Simulation summary

| Crystal | Space group | Theory | Result |
|---|---|---|---|
| BiThZr | I4/mmm, tetragonal | DFT-r2SCAN | phonon-limited resistivity at 300 K along the most conductive direction (r2SCAN) 32.27 uOhm cm |
| Pd₂OCl₂ (palladium(II) oxychloride) | I4₁/amd, tetragonal | r2SCAN+rVV10 | atomic volume 19.6 Å^3/atom |